Q: What does PBEsol give for aluminum replacing silicon (AlSi) (site 5 of 7) in Co₃Pt₅GeSi₇ (#6) (7.14% Al doping)?
A: The density of states N(E) averaged over approximately E_F ± 0.4 eV is 0.254 states/eV per atom.

Q: What does LDA give for a neutral Mo vacancy in VMoN2 (P63/mmc) (32-atom cell)?
A: The density of states N(E) averaged over approximately E_F ± 0.4 eV is 0.489 states/eV per atom.

Q: What does r2SCAN give for silicon replacing arsenic (SiAs) in ThCr2Si2-type BaRh₂As₂ (1 in every 10 substituted)?
A: The density of states N(E) averaged over approximately E_F ± 0.4 eV is 0.624 states/eV per atom.

Q: What does PBEsol give for titanium replacing molybdenum (TiMo) in CrMoN₂ (#194) (25% Ti doping)?
A: The density of states N(E) averaged over approximately E_F ± 0.4 eV is 0.578 states/eV per atom.

Q: What does PBE+D3(BJ) give for a neutral vacant niobium site (Va_Nb) in VNbSe₄ (#187) (24-site supercell)?
A: The density of states N(E) averaged over approximately E_F ± 0.4 eV is 0.534 states/eV per atom, the spin polarization P close to the Fermi level is -14.09 %, the cell spin magnetic moment is 3.16 μB and the maximum site-projected spin moment is 0.793 μB.

Task: estimate the r2SCAN+rVV10 result for neutral hydrogen in an interstitial position (Hᵢ) in Ru₂B₃ (#194) (40-site supercell).
Answer: density of states N(E) averaged over approximately E_F ± 0.4 eV 0.205 states/eV per atom

Q: What does WC give for ordered Hf₀.₇₅Zr₀.₂₅N (#221)?
A: The density of states N(E) averaged over approximately E_F ± 0.4 eV is 0.315 states/eV per atom.

Q: What does PBEsol give for Li₂AgF₆ (#136) (remark: doubtful)?
A: The density of states N(E) averaged over approximately E_F ± 0.4 eV is 0.356 states/eV per atom.